DFT results

Formula	Symmetry	Theory	Result
Sc4RhZn3 intermetallic	Pmmm	DFT (r2SCAN)	electric field gradient Vzz at Rh -3.07 ×10²¹ V/m²; quadrupole asymmetry parameter for rhodium 0.07
lithium magnesium gallium fluoride (LiMgGaF6)	P4_2nm	DFT (r2SCAN)	electric field gradient Vzz at Li -0.049 ×10²¹ V/m²; quadrupole asymmetry parameter for lithium 0.98; abs(CQ) for Li 0.047 MHz; highest nuclear quadrupole resonance frequency of lithium 0.027 MHz; electric field gradient Vzz at Mg 0.53 ×10²¹ V/m²; quadrupole asymmetry parameter for magnesium 0.30
CaZnGe2O6	C2/c	DFT (r2SCAN)	electric field gradient Vzz at Ca 2.61 ×10²¹ V/m²; quadrupole asymmetry parameter for calcium 0.44; abs(CQ) for Ca 2.58 MHz; highest nuclear quadrupole resonance frequency of calcium 0.541 MHz; electric field gradient Vzz at Zn -9.05 ×10²¹ V/m²; quadrupole asymmetry parameter for zinc 0.09
CaRuVO6	P-31c	DFT (r2SCAN)	electric field gradient Vzz at Ca -1.03 ×10²¹ V/m²; quadrupole asymmetry parameter for calcium 0.11; abs(CQ) for Ca 1.02 MHz; highest nuclear quadrupole resonance frequency of calcium 0.218 MHz; electric field gradient Vzz at Ru 1.46 ×10²¹ V/m²; quadrupole asymmetry parameter for ruthenium 0.16
Sr2Pt2Bi	C2/c	r2SCAN+rVV10	electric field gradient Vzz at Sr 5.42 ×10²¹ V/m²; quadrupole asymmetry parameter for strontium 0.77; abs(CQ) for Sr 39.9 MHz; highest nuclear quadrupole resonance frequency of strontium 6.33 MHz; electric field gradient Vzz at Bi 33.6 ×10²¹ V/m²; quadrupole asymmetry parameter for bismuth 0.41
Na4AgTeO6	C2/c	DFT (r2SCAN)	electric field gradient Vzz at Ag -5.41 ×10²¹ V/m²; quadrupole asymmetry parameter for silver 0.54; electric field gradient Vzz at Te 8.09 ×10²¹ V/m²; quadrupole asymmetry parameter for tellurium 0.24
Cu9GaAl2	P4/mmm	DFT (r2SCAN)	electric field gradient Vzz at Al 0.10 ×10²¹ V/m²; quadrupole asymmetry parameter for aluminum 0.00; abs(CQ) for Al 0.345 MHz; highest nuclear quadrupole resonance frequency of aluminum 0.103 MHz
barium strontium sulfide (BaSrS2)	R-3m	r2SCAN+rVV10	electric field gradient Vzz at Ba -2.74 ×10²¹ V/m²; quadrupole asymmetry parameter for barium 0.00; abs(CQ) for Ba 15.6 MHz; highest nuclear quadrupole resonance frequency of barium 7.81 MHz; electric field gradient Vzz at Sr 1.08 ×10²¹ V/m²; quadrupole asymmetry parameter for strontium 0.00
Fe2Pt2Cu intermetallic	C2/m	DFT (r2SCAN)	electric field gradient Vzz at Fe -3.33 ×10²¹ V/m²; quadrupole asymmetry parameter for iron 0.00; electric field gradient Vzz at Cu 3.37 ×10²¹ V/m²; quadrupole asymmetry parameter for copper 0.09; abs(CQ) for Cu 17.9 MHz; highest nuclear quadrupole resonance frequency of copper 8.97 MHz
Ba2Cu2Zn3 intermetallic	C2/m	DFT (r2SCAN)	electric field gradient Vzz at Ba -18.4 ×10²¹ V/m²; quadrupole asymmetry parameter for barium 0.50; abs(CQ) for Ba 105 MHz; highest nuclear quadrupole resonance frequency of barium 54.7 MHz; electric field gradient Vzz at Cu 4.83 ×10²¹ V/m²; quadrupole asymmetry parameter for copper 0.35
Sr2(CN2)BrCl	Cm	DFT (r2SCAN)	electric field gradient Vzz at C -4.22 ×10²¹ V/m²; quadrupole asymmetry parameter for carbon 0.04; electric field gradient Vzz at Br 1.73 ×10²¹ V/m²; quadrupole asymmetry parameter for bromine 0.20; abs(CQ) for Br 12.9 MHz; highest nuclear quadrupole resonance frequency of bromine 6.51 MHz
yttrium palladium phosphide (YPd7P2)	I4/mmm	DFT (r2SCAN)	electric field gradient Vzz at Y -0.63 ×10²¹ V/m²; quadrupole asymmetry parameter for yttrium 0.00; electric field gradient Vzz at P 1.33 ×10²¹ V/m²; quadrupole asymmetry parameter for phosphorus 0.00
Li2O (dilithium oxide)	Pnma	DFT (r2SCAN)	electric field gradient Vzz at O 0.41 ×10²¹ V/m²; quadrupole asymmetry parameter for oxygen 0.65; abs(CQ) for O 0.252 MHz; highest nuclear quadrupole resonance frequency of oxygen 0.071 MHz
CsYMnS3	Cmcm	r2SCAN+rVV10	electric field gradient Vzz at Cs 6.97 ×10²¹ V/m²; quadrupole asymmetry parameter for cesium 0.31; abs(CQ) for Cs 0.578 MHz; highest nuclear quadrupole resonance frequency of cesium 0.123 MHz; electric field gradient Vzz at Y 3.96 ×10²¹ V/m²; quadrupole asymmetry parameter for yttrium 0.54
cobalt gallium selenide (CoGa2Se4)	I-4	DFT (r2SCAN)	electric field gradient Vzz at Co 1.03 ×10²¹ V/m²; quadrupole asymmetry parameter for cobalt 0.02; abs(CQ) for Co 10.4 MHz; highest nuclear quadrupole resonance frequency of cobalt 2.23 MHz; electric field gradient Vzz at Se -20.5 ×10²¹ V/m²; quadrupole asymmetry parameter for selenium 0.58
Dy2Be2GeO7	P-421m	DFT (r2SCAN)	electric field gradient Vzz at Be -0.45 ×10²¹ V/m²; quadrupole asymmetry parameter for beryllium 0.68; abs(CQ) for Be 0.574 MHz; highest nuclear quadrupole resonance frequency of beryllium 0.308 MHz; electric field gradient Vzz at Ge -0.61 ×10²¹ V/m²; quadrupole asymmetry parameter for germanium 0.00